aqueous [CeF5(OH)]²⁻, octahedral, singlet | ωB97M-V/SMD//B3LYP-D4 with no outer waters | IAO charge on Ce 1.30 e | mean IAO charge of the coordinated fluorine atoms -0.57 e | IAO fragment charge of the hydroxido ligand -0.46 e | most positive IAO partial charge among the hydrogen atoms 0.379 e
the reaction Ru(tmm)(CO)3* → Ru(CO)3* + tmm* on Al-terminated RuAl(100) precovered with 5.0 C2H5 per nm², 1.61 nm² cell, tmm: trimethylenemethane | RPBE//rev-vdW-DF2 (remark: DFT didn't follow the whole path; it binds differently on the clean surface; the clean surface's value is doubtful) | ETS(covered) − ETS(clean), both relative to the gas phase 4.15 eV